| crystal | symmetry | method | remark | energy of mixing from Sr4CaO5 and Ba4CaO5 in the I4/m structure [meV/atom] |
|---|---|---|---|---|
| BaSr3CaO5 | Cm | GGA-PBEsol | doubtful: the cell and its end members may not have kept one structure | 17.25 |
| Ba2Sr2CaO5 | #8 | SevenNet-l3i5 (machine-learned potential) | doubtful: the cell and its end members may not have kept one structure | 26.52 |